DFT results

| compound | symmetry | case | method | valence band maximum below the vacuum level [eV] |
|---|---|---|---|---|
| ordered Sn0.25Ge0.75 (110) surface | Pmm2 | 7.1 Å film, hydrogen-capped | r²SCAN | 5.1 |
| delafossite ScAgO2 (11-20) surface | R-3m | 8.0 Å film | LDA | 5.2 |